Calculated properties

Compound; System; Functional; r_min(W–O), charge state q = -2 [Å]; r_min(W–O), charge state q = -3 [Å]
normal spinel MgAl2O4; W in an interstitial position (W_i); HSE06 hybrid DFT; 2.00; 2.09